According to hybrid DFT (HSE06), the W_Hf-C_O complex in HfZrO4 (space group Pc) (polar orthorhombic phase, Hf and Zr in alternate (001) planes, charge -1, spin 1/2, on the O site with 1 Hf and 2 Zr at a mean 2.11 Å, about C1 symmetry, nucleus: Zr with 6 O at 2.05 to 2.25 Å and 1 C at 2.22 Å, 3.17 Å from the atom with the most spin) (remark: not checked against measurements) has a C_Q(⁹¹Zr) of 31.9 MHz and a quadrupole asymmetry parameter of 0.71.